Within DFT-r2SCAN, Nb₂NiRuSn₂ (space group I-42d) is found to have an electronic permittivity of 24.4, an ionic permittivity of 10.9, a refractive index of 4.94, a birefringence of 0.005, a reflectance below the gap of 0.440 and an electronic polarisability of 23.8 Å³ per formula unit.

Within DFT-HSE06, Tl2Ni(H2P2O7)2·2H2O (space group P-1) is found to have an electronic permittivity of 2.69, a refractive index of 1.64, a birefringence of 0.027, a reflectance below the gap of 0.059 and an electronic polarisability of 30.1 Å³ per formula unit.

BaAgZnF₆ (space group C2) was studied in r²SCAN and HSE06, where its electronic permittivity equals 2.33, its ionic permittivity equals 6.92, its refractive index equals 1.53, its birefringence equals 0.128, its reflectance below the gap equals 0.043 and its electronic polarisability equals 11.1 Å³ per formula unit.

Sn2Nb2O7 (space group C2/m) was studied in DFT-HSE06, where its electronic permittivity equals 5.39, its refractive index equals 2.32, its birefringence equals 0.100, its reflectance below the gap equals 0.158 and its electronic polarisability equals 22.3 Å³ per formula unit.

Within r²SCAN and r²SCAN+rVV10, MgHgZn₂Se₄ (space group I-42m) is found to have an electronic permittivity of 6.50, an ionic permittivity of 4.23, a refractive index of 2.55, a birefringence of 0.012, a reflectance below the gap of 0.190 and an electronic polarisability of 30.6 Å³ per formula unit.

Within r²SCAN and r²SCAN+rVV10, SrCl₂·6H₂O (space group P321) is found to have an electronic permittivity of 2.37, an ionic permittivity of 3.90, a refractive index of 1.54, a birefringence of 0.051, a reflectance below the gap of 0.045 and an electronic polarisability of 16.2 Å³ per formula unit. Experiment gives SrCl2·6H2O (P321) a refractive index of 1.5364 (at 589 nm).

Within r²SCAN+U and HSE06, Li₂VF₆ (space group P4₂/mnm) is found to have an electronic permittivity of 2.35, an ionic permittivity of 5.73, a refractive index of 1.53, a birefringence of 0.015, a reflectance below the gap of 0.044 and an electronic polarisability of 6.90 Å³ per formula unit.

Within r²SCAN and r²SCAN+rVV10, Mg₂SiSe₄ (space group I-42m) is found to have an electronic permittivity of 4.62, an ionic permittivity of 2.45, a refractive index of 2.15, a birefringence of 0.003, a reflectance below the gap of 0.133 and an electronic polarisability of 24.3 Å³ per formula unit.

Within DFT-HSE06, AuSiP (space group R3m) is found to have an electronic permittivity of 11.1, a refractive index of 3.33, a birefringence of 0.092, a reflectance below the gap of 0.290 and an electronic polarisability of 11.2 Å³ per formula unit.

calcium hexafluorozirconate (space group Cmme) was studied in DFT-r2SCAN (remark: has imaginary modes), where its electronic permittivity equals 2.42, its refractive index equals 1.56, its birefringence equals 0.005, its reflectance below the gap equals 0.047, its electronic polarisability equals 7.85 Å³ per formula unit and its highest polar longitudinal frequency equals 645 cm-1.

Within DFT-r2SCAN, perovskite calcium stannate is found to have an electronic permittivity of 3.94, an ionic permittivity of 12.3, a refractive index of 1.98, a birefringence of 0.011, a reflectance below the gap of 0.109 and an electronic polarisability of 7.30 Å³ per formula unit.

Within DFT-r2SCAN, RbSO₄F (space group P-1) is found to have an electronic permittivity of 2.27, an ionic permittivity of 2.70, a refractive index of 1.51, a birefringence of 0.125, a reflectance below the gap of 0.041 and an electronic polarisability of 7.67 Å³ per formula unit.